First-principles data

PBEsol+SOC run on ZrPtIn in P-62m, no. 189 finished: density of states within about 0.2 eV of the Fermi level = 0.322 states/eV per atom
HSE12s run on YAgZnAl₂ in I4mm, no. 107 finished: density of states within about 0.2 eV of the Fermi level = 0.364 states/eV per atom
AM05 run on Hf2W in C2/m finished: density of states within about 0.2 eV of the Fermi level = 1.230 states/eV per atom
DFT-r2SCAN run on ScV3O6 in R3 finished: density of states within about 0.2 eV of the Fermi level = 0.341 states/eV per atom, spin polarisation near the Fermi level = 100 %, largest spin moment on one atom = 1.669 μB
GFN1-xTB (tight binding) run on Si5C in I-4m2 finished: density of states within about 0.2 eV of the Fermi level = 0.064 states/eV per atom
DFT (LDA) run on Ga₅N₂P₂As in R3m, no. 160 finished: density of states within about 0.2 eV of the Fermi level = 0.057 states/eV per atom
SOGGA run on Nb4B2SnO in P-6m2 finished: density of states within about 0.2 eV of the Fermi level = 0.441 states/eV per atom
DFT-r2SCAN run on V₂Ir₃Ga in P4/mmm, no. 123 finished: density of states within about 0.2 eV of the Fermi level = 0.767 states/eV per atom